Computed values

| Crystal | System | Method | Remark | Result |
|---|---|---|---|---|
| adsorbate-free Cu(111) surface | ordered monolayer of the phosphonic acid C10H6F17O3P (R-PO(OH)2 → RPO3H* + ½ H2, R = 1H,1H,2H,2H-perfluorodecyl), areal density 3.04 nm⁻², 1-molecule supercell | BEEF-vdW on rev-vdW-DF2 geometries | this kind of calculation missed its lab check; such changes were mostly too negative | work function change upon coating 0.34 eV |
| adsorbate-free W(110) surface | ordered monolayer of the thiol C7H8S (R-SH → RS* + ½ H2, R = benzyl), areal density 4.04 nm⁻², 2-molecule supercell | optB88-vdW on rev-vdW-DF2 geometries | this kind of calculation missed its lab check; such changes were mostly too negative; noisy by about 0.05 eV | work function change upon coating -1.53 eV |
| clean (0001) facet of α-phase Al₂O₃ | ordered monolayer of the phosphonic acid C10H6F17O3P (R-PO(OH)2 → RPO3H* + H*, R = 1H,1H,2H,2H-perfluorodecyl, H* on a surface anion), areal density 2.56 nm⁻², 1-molecule supercell | rev-vdW-DF2 | this kind of calculation missed its lab check; such changes were mostly too negative; protons moved, so the layer isn't quite the equation's product; includes a rearrangement of the surface | surface-dipole contribution to the work function change on coating (vacuum-level step, no band bending) 1.39 eV |
| bare monoclinic HfO2(-111) | ordered monolayer of the thiol C12H10S (R-SH → RS* + H*, R = biphenyl-4-yl, H* on a surface anion), 4.58 molecules per nm², 2 per cell | rev-vdW-DF2 | this kind of calculation missed its lab check; such changes were mostly too negative; protons moved, so the layer isn't quite the equation's product | surface-dipole contribution to the work function change on coating (vacuum-level step, no band bending) -1.16 eV |
| adsorbate-free Ru(0001) surface | ordered monolayer of the phosphonic acid C8H19O3P (R-PO(OH)2 → RPO3* + H2, R = octyl), areal density 3.97 nm⁻², 1-molecule supercell | optB88-vdW on rev-vdW-DF2 geometries | this kind of calculation missed its lab check; such changes were mostly too negative; noisy by about 0.05 eV | work function change upon coating -1.12 eV |
| clean (101) facet of anatase-phase TiO₂ | ordered monolayer of the thiol C11H24OS (R-SH → RS* + H*, R = 11-hydroxyundecyl, H* on a surface anion), areal density 5.17 nm⁻², 2-molecule supercell | optB88-vdW on rev-vdW-DF2 geometries | this kind of calculation missed its lab check; such changes were mostly too negative; protons moved, so the layer isn't quite the equation's product | surface-dipole contribution to the work function change on coating (vacuum-level step, no band bending) -0.44 eV |
| bare Mo(110) | ordered monolayer of the thiol C18H38S (R-SH → RS* + ½ H2, R = octadecyl), 4.09 molecules per nm², 2 per cell | r²SCAN+rVV10 on rev-vdW-DF2 geometries | this kind of calculation missed its lab check; such changes were mostly too negative | work function change upon coating -2.03 eV |
| bare Cu2O(111) | ordered monolayer of the sulfonic acid C12H26O3S (R-SO3H → RSO3* + H*, R = dodecyl, H* on a surface anion), 3.23 molecules per nm², 1 per cell | r²SCAN+rVV10 on rev-vdW-DF2 geometries | this kind of calculation missed its lab check; such changes were mostly too negative; a non-stoichiometric surface may be more stable; includes a rearrangement of the surface | surface-dipole contribution to the work function change on coating (vacuum-level step, no band bending) -0.99 eV |